compound & symmetry & theory & bulk modulus B [GPa] \\
\hline
monoclinic LuO$_2$ & C2/m & DFT (r2SCAN) & 174 \\
tetragonal Ni$_4$Mn & I4/m & DFT-PBEsol & 202 \\
tetragonal Ni$_2$PdSc$_3$ & P4/mmm & MACE-MPA-0 (machine-learned potential) & 107 \\
tetragonal Cu$_5$AgTa$_2$ & P4/mmm & DFT-PBEsol & 191 \\
GaAlPN & P3m1 & PET-OMat-S (machine-learned potential) & 99 \\
monoclinic ZnHgCd$_2$Te$_4$ & Pm & PET-OMat-S (machine-learned potential) & 35 \\
monoclinic Zn$_3$Mg$_3$GeO$_8$ & C2/m & MACE-MPA-0 (machine-learned potential) & 137 \\
Ti₂MoIr & Fm-3m & DFT (r2SCAN) & 222 \\
tetragonal CaSrSb & I4/mmm & MACE-MPA-0+D3(BJ) (machine-learned potential) & 35 \\
Mg2SnSiP4 & I-4 & DFT-PBEsol & 67 \\
trigonal MgCa$_2$H$_6$ & P-3m1 & PET-OMAD-S (machine-learned potential) & 51 \\
tetragonal Tl$_3$CuAs$_2$Se$_2$ & P-4m2 & DFT-PBEsol & 50 \\
cubic Ru$_4$CrTa$_3$ & Im-3m & DFT-PBEsol & 264 \\
MgInAlO4 & Imma & DFT-PBEsol & 159 \\
monoclinic Pb$_2$SnO$_6$ & C2/m & SevenNet-l3i5 (machine-learned potential) & 83 \\
tetragonal V$_2$LuYO$_8$ & I-4 & DFT (r2SCAN) & 161 \\
orthorhombic WNbTa$_4$ & Amm2 & PET-OMAD-S (machine-learned potential) & 184 \\
orthorhombic Ca$_2$SrO$_3$ & Immm & MACE-MPA-0+D3(BJ) (machine-learned potential) & 88 \\
In3P2As & Imm2 & DFT-PBEsol & 63 \\
tetragonal InIr$_2$Hf & I4/mmm & PET-OMAD-S (machine-learned potential) & 211 \\
TiVNi2Si4 & P4/mmm & PET-OMat-S (machine-learned potential) & 153 \\
LiAg3I4 & I-42m & PET-OMAD-S (machine-learned potential) & 24 \\
cubic ScGd$_3$N & Pm-3m & DFT-PBEsol & 72 \\
La2Pd3 & Immm & DFT (r2SCAN) & 90 \\